DD-PBE0 on HSE06 geometries run on β-gallia, point defect W_Ga, charge +2, spin 1/2, on the Ga site with 6 O at a mean 2.00 Å, about Cs symmetry, nucleus: Ga with 4 O at 1.82 to 1.91 Å, 3.51 Å from the atom with the most spin, mean of 2 alike finished: CQ(⁶⁹Ga) = 25.7 MHz, Voronoi spin population of the atom = 0.001 electrons
DD-PBE0 on HSE06 geometries run on wurtzite GaN (P63mc), interstitial N next to interstitial N, charge +1, spin 1/2, about C1 symmetry, nucleus: Ga with 4 N at 1.93 to 1.95 Å, 2.85 Å from the atom with the most spin finished: CQ(⁶⁹Ga) = 15.7 MHz, Voronoi spin population of the atom = 0.012 electrons